First-principles data

With r2SCAN, we obtain for a Zn atom (bonded to 5 O; to 4 O without the defect; 3.63 Å from the defect) at interstitial H (charge -1; as H on metal; nearest metals Zn at 1.7 Å, Ga at 1.8 Å, Zn at 2.2 Å, Ga at 2.9 Å and Ga at 3.1 Å) in amorphous InGaZnO4 of low density (5.53 g/cm³) (remark: such values missed their lab check; a learned potential made the glass; usually not the lowest form at this charge) a quadrupole coupling C_Q of ⁶⁷Zn of -25.1 MHz and a field-gradient asymmetry η of 0.24.